DFT-PBEsol gives Mo₆CuPt (Pm3̄) (remark: doubtful) a mean density of states in a window of roughly ±0.4 eV centred on E_F of 0.911 states/eV per atom.
r2SCAN+D3(BJ) predicts that the point defect Na_Cu in Cu₂GeS₃ (copper germanium sulphide) (Imm2) (25% Na doping) has a mean density of states in a window of roughly ±0.4 eV centred on E_F of 0.091 states/eV per atom.